Computed values

## 1T-SnSe2 (space group P-3m1), sheet, 3 layers
PBE+D3(BJ) results
cleavage energy: 0.38 J/m²

## β-Co
r2SCAN results
magnetization M: 1.81 μ_B/atom
expt.: saturation moment per atom 1.8 μB (fcc)

## CrCTe (space group Pmn2₁, orthorhombic), (100) slab, 6.8 Å film
PBE results
⟨dNN⟩: 1.993 Å
extent of the slab's atomic coordinates along the surface normal: 5.958 Å
minimum distance between any two atoms: 1.906 Å

## IrNiSi2 (space group Pmn21), (100) surface, 3.5 Å film
MACE-MPA-0 (machine-learned potential) results
remark: doubtful
E_surf: 1.41 J/m²